Simulation summary

| crystal | space group | system | theory | remark | result |
|---|---|---|---|---|---|
| the reaction Ti(CH3CH(CH3)O)* → Ti(CH3CH(CH2)O)* + H* on Si/Ti-terminated Ti5Si3(0001) | - | - | RPBE//rev-vdW-DF2 | the program warned about an electronic state | reaction barrier measured from the adsorbed reactant 0.95 eV |
| WC | P-6m2 | F migration by the interstitial mechanism, on the way F takes a site of C and pushes that atom out | PBEsol on rescaled r2SCAN geometries | not checked against measurements; a lower path may have been missed | classical energy barrier to three-dimensional migration (no ZPE) 3.35 eV; energy barrier to diffusion in 3D with zero-point vibrational energy from r2SCAN 3.30 eV |
| amorphous InGaZnO4 | - | O atom (bonded to 1 In and 3 Zn; 2.79 Å from the defect) at an O vacancy holding two H (charge 0; as one H on metal and a hydroxyl; the missing O was bonded to 3 In; nearest metals In at 2.0 Å, In at 2.2 Å, In at 2.3 Å, Zn at 3.0 Å and In at 3.2 Å) | DFT (r2SCAN) | not checked against measurements; a learned potential made the glass; includes a lasting rearrangement of the glass; with the core hole its sign may differ | initial-state O 1s core-level binding energy shift relative to the O average in the defect-free film 0.32 eV; initial-state contribution to the O 1s binding energy shift, referenced to the same atom with no defect present 0.12 eV |
| amorphous In-Zn-O with In:Zn = 1:2 | - | Zn atom (bonded to 4 O; to 5 O without the defect; 3.17 Å from the defect) at interstitial H (charge -1; as H on metal; nearest metals Zn at 1.8 Å, In at 1.9 Å, In at 2.3 Å, Zn at 2.8 Å and Zn at 3.2 Å) | HSE06 on r2SCAN geometries | such values missed their lab check; a learned potential made the glass; usually not the lowest form at this charge; includes a lasting rearrangement of the glass; the sign means little, as η is near 1 | electric quadrupole interaction constant C_Q(⁶⁷Zn) -26.9 MHz |
| amorphous In-Ga-Zn oxide (In:Ga:Zn = 3:2:1) | - | O atom (neighbours Ga at 1.83 Å (which has 4 O), Zn at 2.00 Å (5 O), In at 2.38 Å (6 O), In at 2.38 Å (5 O); 2.33 Å from the defect) at an O vacancy (charge +2; the missing O was bonded to 1 In, 1 Ga and 2 Zn; nearest metals Ga at 2.3 Å, Zn at 2.3 Å, Zn at 2.5 Å, In at 2.6 Å and Zn at 3.1 Å), 1 eV broadening, energy scale calibrated to ZnO's measured peak | r2SCAN with a full core hole | not checked against measurements; a learned potential made the glass | oxygen K-edge photoabsorption cross section at peak 1 of 2 1.22 Mb; O K-edge XANES peak height (absolute cross section, 2nd of 2 peaks) 0.40 Mb |
| corundum (aluminium oxide) | - | pair made of Mg replacing Al and N replacing O, in its lowest form at each charge | DD-r2SCAN | the supercell may bias an open shell's anisotropy; not checked against measurements | minimum principal component of the elastic dipole tensor for q = 0 (positive = expansive) 8.7 eV; P2 (q = 0), elastic dipole tensor eigenvalue with P1 ≤ P2 ≤ P3 (positive for expansion) 10.9 eV; highest principal component of the elastic dipole tensor, P_max (charge state 0, positive for expansion of the host) 18.0 eV |
| the aqueous oxidation of the Si-H bond of SiH(SiH3)(OH)-H (a cluster model of silicon) by HO2⁻ | - | 3 further explicit waters, etchant at 1 mol/L, multistep oxidation | LC-ωPBE-D3(BJ)/SMD//B3LYP-D4 | this method missed its lab check; the change with temperature is unreliable | per-bond log10 TST rate (rate in s⁻¹) for 1 M etchant at T = 80 °C 0.0 |
| elementary step CH3CH2I* → C2H5* + I* on CO-covered Ru(0001) with 9.8 preadsorbed CO per nm² | - | 1.02 nm² cell | RPBE//rev-vdW-DF2 | - | reverse activation barrier from the separately adsorbed products 0.99 eV; change in transition-state energy from the clean surface, with both energies relative to the gas 1.60 eV |